CaPd2Bi2 (P4/nmm): theory against experiment

Band gap: calculated: r2SCAN 0.00 eV | expt.: 0 eV (CaBe2Ge2 type, a metal, no gap)